{"formula": "an O vacancy holding one H in amorphous In2O3 (in cells of 150 atoms)", "case": "charge +1, with H bonded to In at 1.78 Å, In at 2.11 Å, In at 2.40 Å, and 2.57 Å from the nearest O", "xc": "r2SCAN meta-GGA", "remark": "a learned potential made the glass; this method's wavenumbers just missed their lab check", "wavenumber of the stiffest harmonic H mode [cm⁻¹]": 1660, "Bader charge of the hydrogen atom [e]": -0.45}
{"formula": "single hydrogen atom at an oxygen vacancy site in amorphous In-Ga-Sn oxide, cation ratio In:Ga:Sn = 4:1:1", "case": "charge +1, with H bonded to Sn at 1.76 Å, and 2.43 Å from the nearest O", "xc": "r2SCAN meta-GGA", "remark": "a learned potential made the glass; this method's wavenumbers just missed their lab check", "wavenumber of the stiffest harmonic H mode [cm⁻¹]": 1677, "Bader charge of the hydrogen atom [e]": -0.39}